Calculated properties

formula & symmetry & case & method & remark & result \\
\hline
RuRhCoAl & P3m1 & (11-20) surface, 4.1 Å film & hybrid DFT (HSE06) & - & calculated electronic band gap 0.00 eV \\
Ge4Nb2Si2Ta & P1, No. 1 & - & PET-OMAD-S (machine-learned potential) & - & polycrystalline shear wave velocity 3.589 km s⁻¹; Debye temperature Θ_D from the average sound velocity 475.4 K \\
CuC2NH2Br & P-1, No. 2 & two-dimensional (2D) nanosheet, 2L & HSE06+D3 & - & ionisation energy 5.34 eV \\
Y6GaSb2 & P-62m & (10-10) surface, 7.1 Å film & SG4 & doubtful: it includes the strain energy of another functional's geometry & E_surf 1.05 J m-2 \\
HfPt9Zn2 & P4/mmm & - & r2SCAN+rVV10 & - & mean density of states in a window of roughly ±0.4 eV centred on E_F 0.641 states/eV per atom \\
Ni7W & P-6m2, No. 187 & Pd-for-Ni substitution (Pd_{Ni}) (site 3 of 3), substituted fraction x = 1/21 & vdW-DF-cx & doubtful: it includes the strain energy of another functional's geometry & substitution energy E_sub 0.23 eV \\
FeS6Ta2 & C2/m, No. 12 & neutral vacancy on the S sublattice (V_{S}) (site 2 of 3), 27-atom cell, chemical potentials of the pure elements & hybrid DFT (HSE06) & doubtful: it includes the strain energy of another functional's geometry & ΔE_f 1.74 eV \\
C5Hf2MoZr2 & R3m, No. 160 & neutral Mo-on-Zr antisite (Mo_{Zr}) (site 2 of 2), cell size N_atoms = 30 & DFT (r2SCAN) & - & mean density of states in a window of roughly ±0.4 eV centred on E_F 0.265 states/eV per atom \\
MoSbTi2 & P4/mmm, No. 123 & Ag-for-Ti substitution (Ag_{Ti}), substituted fraction x = 1/16 & AM05 & doubtful: it includes the strain energy of another functional's geometry & substitution energy E_sub 1.85 eV \\
AgAlMg6 & I4/mmm, No. 139 & - & DFT-PBEsol & - & minimum optical phonon frequency ω_min at the Γ point (imaginary modes negative) 72.94 cm-1 \\
MgPdRhZn & F-43m, No. 216 & Cd-for-Mg substitution (Cd_{Mg}), substituted fraction x = 1/8 & DFT (r2SCAN) & - & substitution energy E_sub 0.88 eV \\
Ag9Mg2Sr & R-3m, No. 166 & neutral vacancy on the Mg sublattice (V_{Mg}), cell size N_atoms = 48 & DFT (r2SCAN) & - & mean density of states in a window of roughly ±0.4 eV centred on E_F 0.320 states/eV per atom \\
Pd2PtSe3Te3 & P3m1, No. 156 & (11-20) face, 7.8 Å slab & DFT (r2SCAN) & - & mean NN distance 2.545 Å; film thickness measured between the outermost atomic centers 6.577 Å; shortest interatomic distance 2.423 Å \\
BiNiO4 & I41md, No. 109 & (100) face, 10.0 Å slab & DFT-PBEsol & doubtful & E_vac − E_F 6.53 eV \\
CaTi2InGa3 & Fmm2 & - & DFT (r2SCAN) & - & ρ 5.790 g/cc; mean NN distance 2.787 Å; unit-cell parameter a 5.389 Å; unit-cell edge length b 10.03 Å; unit-cell parameter c 9.759 Å; mean nearest-neighbour (NN) distance of gallium for a coordination number of 11 2.944 Å \\
Pd2Pt2Sn & - & thin film exposing the (100) face, ~9 Å thick ({100} of the parent tetragonal lattice) & BEEF-vdW & - & mean density of states in a window of roughly ±0.2 eV centred on E_F 0.692 states/eV per atom \\